First-principles data

Zn on Hf's site near the interface of amorphous HfO2 on amorphous InGaZn4O7, 5.9 Å into the amorphous HfO2 from interface 1, at a site bonded to 6 O; DFT-HSE06 (remark: one site in one model); total spin magnetisation in charge state -1 1 μ_B; minimum bond length at the Zn atom (Zn–O bond), charge state -1 1.917 Å; IAO atomic charge of Zn for the defect in charge state -1 1.54 e; largest atomic Hirshfeld spin population, on O, charge state -1 0.58 μ_B
N on O's site with added F near the interface of amorphous SiO2 on amorphous InGaZnO4, 6.5 Å into the amorphous InGaZnO4 from interface 1; DFT-HSE06 (remark: one site in one model); total spin magnetisation in charge state +2 0.00 μ_B
near-interface Al–H complex (Al on the Si site) in SiO₂/Si(001), d_int = 3.6 Å (in Si, from interface #1); DFT-HSE06 (remark: one site in one model); total spin magnetisation in charge state 0 0.00 μ_B
substitutional B on a threefold-coordinated Ge site with three Ge neighbors near the GeO₂/Ge(001) interface, d_int = 0.8 Å (in Ge, from interface #1); DFT-HSE06 (remark: one site in one model); total spin magnetisation in charge state -2 0.00 μ_B; minimum bond length at the B atom (B–Ge bond), charge state -2 2.002 Å; IAO atomic charge of B for the defect in charge state -2 -0.73 e
V_Si near the interface of SiO₂ on the 4H polytype of SiC, (1-100) face, 1.0 Å into 4H-SiC from interface 1, site bonded to 3 C + 1 O; DFT-HSE06 (remark: one site in one model; the defect moves or rebonds away from this site); total spin magnetisation in charge state +2 0.00 μ_B; shortest C-C distance across the vacancy in charge state +2 1.33 Å
an N vacancy near the interface of SiO2 on the polar faces of Al0.25Ga0.75N, 5.9 Å into the Al0.25Ga0.75N from interface 2, the N face, (000-1), of Al0.25Ga0.75N against SiO2, at a site bonded to 2 Al + 2 Ga; DFT-HSE06 (remark: one site in one model); total spin magnetisation in charge state +1 0.00 μ_B; shortest Ga-Ga distance across the vacancy in charge state +1 3.11 Å